{"formula": "hexagonal Ni6PSb2", "sg": "P-62m, #189", "xc": "r2SCAN", "bare Drude plasma energy [eV]": 4.09, "lowest principal unscreened plasma frequency [eV]": 4.02, "lowest plasmon energy ħω_pl [eV]": 18.54, "Q_LSP (−ε′/ε″) at 633 nm": 0.17, "solar absorptivity of the opaque material [%]": 41, "T_vis of a 10 nm film [%]": 23}